Computed values

compound	symmetry	system	functional	remark	result
C4H3RuO4P	Cc	-	r2SCAN+D3(BJ)	doubtful	orientationally averaged effective hole mass (harmonic average) 6.803 m_e
RbAuF6	R-3	-	DFT (PBEsol)	-	orientationally averaged effective hole mass (harmonic average) 4.538 m_e
InAlSe2	I-42d	at 0.5 GPa	DFT (PBEsol)	-	orientationally averaged effective hole mass (harmonic average) 0.421 m_e
BaCa₄Te₃Se₂	Cm	under biaxial strain of +2.4% in the (010) plane	DFT (PBEsol)	-	orientationally averaged effective hole mass (harmonic average) 0.355 m_e; ΔE vs. the undeformed cell 8.445 meV per atom; average in-plane stress (tensile positive) 1.779 GPa
rutile tin dioxide	P4₂/mnm	under biaxial strain of +3% in the (100) plane	DFT (r2SCAN)	-	orientationally averaged effective hole mass (harmonic average) 1.678 m_e; ΔE vs. the undeformed cell 18.90 meV per atom; average in-plane stress (tensile positive) 8.240 GPa
GaAlSe₃	Cmc2₁	under biaxial strain of +2.4% in the (010) plane	rev-vdW-DF2	-	orientationally averaged effective hole mass (harmonic average) 0.372 m_e; ΔE vs. the undeformed cell 10.70 meV per atom; average in-plane stress (tensile positive) 3.034 GPa
LiAuH₂S₂	Pm	-	DFT (PBEsol)	-	orientationally averaged effective hole mass (harmonic average) 0.322 m_e
TiSiC2	P63mc	+1.5% uniaxial strain along [11-20], other dimensions held	DFT (r2SCAN)	doubtful	orientationally averaged effective hole mass (harmonic average) 1.512 m_e
C2H6N4Se2	P21/c	at 4.5 GPa	DFT (LDA)	doubtful	orientationally averaged effective hole mass (harmonic average) 1.645 m_e
half-Heusler YNiSb	-	under biaxial strain of -1.6% in the (001) plane	DFT (PBEsol)	doubtful: the gap is so narrow that the bands may be inverted	orientationally averaged effective hole mass (harmonic average) 0.261 m_e
BaMg₃Ge₈O₂₀	Pm	-	DFT (r2SCAN)	doubtful: two programs disagree under PBEsol	orientationally averaged effective hole mass (harmonic average) 2.613 m_e
PbSrPBr	R3m	-	r2SCAN+rVV10	-	orientationally averaged effective hole mass (harmonic average) 0.815 m_e
C₁₆H₆S₆	C2/c	-	rVV10	-	orientationally averaged effective hole mass (harmonic average) 1.264 m_e
C₆H₈B₂Te₄	P1̄	under 1 GPa	r2SCAN+D3(BJ)	-	orientationally averaged effective hole mass (harmonic average) 1.137 m_e
BaRhO6I	P312	at 10 GPa	DFT (PBEsol)	doubtful: two programs disagree under PBEsol	orientationally averaged effective hole mass (harmonic average) 2.243 m_e
Au₂ZnSiS₂Te₂	C2	-	DFT (PBEsol)	doubtful	orientationally averaged effective hole mass (harmonic average) 0.910 m_e